Calculated properties

r²SCAN run on BaCu2As4 [I4/mmm, no. 139] finished: volume = 23 A^3/atom
r²SCAN run on LiRh2Ga [Fm-3m, no. 225] finished: formation energy from the elements = -0.6 eV atom⁻¹
PET-MAD, harmonic (on a structure that the potential relaxed and DFT didn't) run on AuICl2 [P3121] finished: lowest zone-center optical phonon frequency (MLIP, imaginary shown as negative) = 13 cm⁻¹, ω_max(Γ) (MLIP, no LO-TO splitting) = 341 cm⁻¹, lowest vibrational wavenumber among modes that double the unit cell (machine-learned force field, negative when imaginary) = 1 cm⁻¹, imaginary soft-mode frequency from an ML potential (most negative value, 0 if none) = 0 cm⁻¹, maximum phonon frequency (machine-learning potential) = 342 cm⁻¹, MLIP-predicted mean phonon wavenumber = 129 cm⁻¹
r2SCAN+rVV10 run on TlScO2 [R-3m, no. 166] (remark: without LO-TO splitting) finished: highest phonon wavenumber at q = 0 (without LO–TO splitting) = 522 cm⁻¹
r2SCAN+rVV10 run on CaCdCl4 [R-3m] finished: highest Γ-point phonon frequency without LO–TO splitting = 302 cm⁻¹, frequency of the most intense Raman mode in the 120–400 cm⁻¹ range = 220 cm⁻¹, Raman efficiency of the most intense line between 120 and 400 cm⁻¹ = 145.6 10⁻⁹ per cm and steradian, total Raman dS/dΩ (non-LO modes, 120–400 cm⁻¹) = 227.0 10⁻⁹ per cm and steradian, fraction of the full spectrum's integrated Raman intensity due to the strongest line from 120 to 400 cm⁻¹ = 64 %
r2SCAN+rVV10 run on Cs2NiTe4 [Cmcm] finished: formation energy from the elements = -0.7 eV atom⁻¹
r2SCAN+rVV10 run on SnS [P63mc], gap: own, wavelength: 589, thickness: 500 finished: calculated offset of the absorption edge above Eg = 0.41 eV, calculated Kane energy EP of the lowest direct interband transition = 0.45 eV, polarization anisotropy of the absorption onset = 0.53 eV, linear absorption coefficient at a wavelength of 589 nm = 19.98 per μm, photovoltaic efficiency limit for an absorber thickness of 500 nm = 13.6 %, index of refraction at 589 nm = 4.12 [experimental value: SnS (orthorhombic): refractive index = 3.6 (single crystal, infrared, extrapolated to zero wavelength, excluding lattice and free-carrier parts, infrared reflection)]
r2SCAN+rVV10 run on RbTh2Se6 [Immm] finished: calculated bandgap energy = 0.0 eV